Q: What does DFT (PBEsol) give for Ba2TiPdO6 (space group No. 225)?
A: The volume per atom is 13 Å³ per atom.